GaVSe3 (P21/m) by r²SCAN+rVV10 shifted to the HSE06 gap -> refractive index n (λ → ∞) 3.05, ε∞ 9.31, real refractive index (589 nm) 2.47, birefringence Δn at long wavelengths 0.156, birefringence at a wavelength of 589 nm 1.326, direct optical absorption onset E_onset at 1 μm⁻¹ 1.43 eV
Cu4Au3Ga4 (P1) by DFT-r2SCAN -> ε1 at 633 nm -22, ε2 at 633 nm 12